polar orthorhombic (Pca21) Hf0.5Zr0.5O2 with Ce on 6.25% of the cation sites, (001) film at -3% biaxial strain, one quasi-random Hf15Zr15Ce2O64 cell, uniform polarization reversal with oxygen crossing the cation planes, through Pbcm / LDA (remark: the same calculation in r2SCAN+rVV10 missed its lab check; real films switch at far lower fields) / homogeneous-switching coercive field from the path's steepest slope, forward 25.2 MV/cm / intrinsic coercive field from the maximum slope of the switching path, backward 20.6 MV/cm
Ge-substituted wurtzite Al$_{0.75}$Sc$_{0.25}$N (cation-site fraction 12.5%) with compensating cation vacancies (cation-site fraction 4.17%), stress-free, single Al$_{28}$Sc$_{12}$Ge$_6$N$_{48}$ special quasirandom structure, collective polarization reversal through the hexagonal-BN-like intermediate / r²SCAN+rVV10 (remark: this method missed its lab check; real films switch at far lower fields) / homogeneous-switching coercive field from the path's steepest slope, forward 19.7 MV/cm / intrinsic coercive field from the maximum slope of the switching path, backward 20.5 MV/cm
Nb-doped polar orthorhombic (Pca2_1) Hf$_{0.5}$Zr$_{0.5}$O$_2$ with Nb on 12.5% of the cation sites and compensating vacancies on 3.12% of the cation sites, mechanically free, single SQS configuration Zr$_{14}$Hf$_{13}$Nb$_4$O$_{64}$, uniform polarization flip, spacer layers turn polar and polar layers turn into spacers / r²SCAN+rVV10 (remark: this method missed its lab check; real films switch at far lower fields) / homogeneous-switching coercive field from the path's steepest slope, forward 11.1 MV/cm / intrinsic coercive field from the maximum slope of the switching path, backward 9.3 MV/cm
HfO$_2$ (Pca2₁), coherent (nucleation-free) switching through Pbcm, oxygen shifting across the cation planes, (111) film, +3% biaxial strain / r²SCAN (remark: the same calculation in r2SCAN+rVV10 missed its lab check; real films switch at far lower fields) / homogeneous-switching coercive field from the path's steepest slope, forward 18.5 MV/cm / intrinsic coercive field from the maximum slope of the switching path, backward 18.6 MV/cm
HfO$_2$ (polar orthorhombic, No. 29) doped with Al and Ta on 3.12% and 3.12% of the cation sites respectively, mechanically free, single SQS configuration Hf$_{30}$AlTaO$_{64}$, uniform polarization flip, spacer layers turn polar and polar layers turn into spacers / r²SCAN+rVV10 (remark: this method missed its lab check; real films switch at far lower fields) / homogeneous-switching coercive field from the path's steepest slope, forward 12.8 MV/cm / intrinsic coercive field from the maximum slope of the switching path, backward 12.6 MV/cm
wurtzite Al0.67Sc0.33N with B on 16.7% of the cation sites, (0001) film at -3% biaxial strain, one quasi-random Al24Sc16B8N48 cell, uniform polarization reversal through the layered hexagonal structure / PBEsol (remark: the same calculation in r2SCAN+rVV10 missed its lab check; real films switch at far lower fields) / homogeneous-switching coercive field from the path's steepest slope, forward 29.9 MV/cm / intrinsic coercive field from the maximum slope of the switching path, backward 28.5 MV/cm
polar orthorhombic (Pca21) ZrO$_2$ with Si on 6.25% of the cation sites, (111) epitaxial film, biaxial strain of +1%, alloy modelled by one Zr$_{30}$Si$_2$O$_{64}$ SQS, spatially uniform switching via a tetragonal structure / r²SCAN+rVV10 (remark: this method missed its lab check; the polar phase is strongly distorted; real films switch at far lower fields) / homogeneous-switching coercive field from the path's steepest slope, forward 13.3 MV/cm / intrinsic coercive field from the maximum slope of the switching path, backward 26.7 MV/cm
ZrO$_2$ (polar orthorhombic, No. 29) doped with Al and Ta on 3.12% and 3.12% of the cation sites respectively, cell relaxed to zero stress, single Zr$_{30}$AlTaO$_{64}$ SQS, all units switched together through Pbcm, oxygen penetrating the cation planes / r²SCAN+rVV10 (remark: this method missed its lab check; real films switch at far lower fields) / homogeneous-switching coercive field from the path's steepest slope, forward 12.6 MV/cm / intrinsic coercive field from the maximum slope of the switching path, backward 12.8 MV/cm
wz-AlN:Zn,Hf with 8.33% Zn and 8.33% Hf as percentages of all cation sites, stress-free, single Al$_{40}$Zn$_4$Hf$_4$N$_{48}$ special quasirandom structure, collective polarization reversal through the hexagonal-BN-like intermediate / LDA (remark: the same calculation in r2SCAN+rVV10 missed its lab check; real films switch at far lower fields) / homogeneous-switching coercive field from the path's steepest slope, forward 21.3 MV/cm / intrinsic coercive field from the maximum slope of the switching path, backward 21.0 MV/cm
w-AlN:Lu with Lu at 16.7% of cation sites, biaxially strained (0%) (0001) film, single Al$_{40}$Lu$_8$N$_{48}$ SQS, coherent polarization reversal through the layered hexagonal phase / r²SCAN+rVV10 (remark: this method missed its lab check; real films switch at far lower fields) / homogeneous-switching coercive field from the path's steepest slope, forward 32.4 MV/cm / intrinsic coercive field from the maximum slope of the switching path, backward 32.3 MV/cm
w-Al$_{0.67}$Sc$_{0.33}$N:Gd with Gd at 8.33% of cation sites, stress-free, single Al$_{28}$Sc$_{16}$Gd$_4$N$_{48}$ special quasirandom structure, collective polarization reversal through the hexagonal-BN-like intermediate / r²SCAN (remark: the same calculation in r2SCAN+rVV10 missed its lab check; real films switch at far lower fields) / homogeneous-switching coercive field from the path's steepest slope, forward 14.8 MV/cm / intrinsic coercive field from the maximum slope of the switching path, backward 15.0 MV/cm
Hf$_{0.5}$Zr$_{0.5}$O$_2$ (Pca2₁), (111) film, +2% biaxial strain, Hf$_{16}$Zr$_{16}$O$_{64}$ SQS cell, homogeneous polarization switching via Pbcm with O crossing the cation planes / PBEsol (remark: the same calculation in r2SCAN+rVV10 missed its lab check; real films switch at far lower fields) / homogeneous-switching coercive field from the path's steepest slope, forward 16.5 MV/cm / intrinsic coercive field from the maximum slope of the switching path, backward 16.6 MV/cm